{"compound": "Ta2Sn", "space_group": "I4/mmm", "system": "(001) slab, d_slab = 9.0 Å", "method": "HSE06", "remark": "doubtful: it includes the strain energy of another functional's geometry", "surface energy per unit area [J/m2]": 3.69}
{"compound": "MgZn6Ga2", "space_group": "Immm", "system": "neutral native Mg interstitial, 27-atom supercell", "method": "HSE06", "near-Fermi-level density of states (DOS, window half-width ≈ 0.4 eV) [states/eV per atom]": 0.237}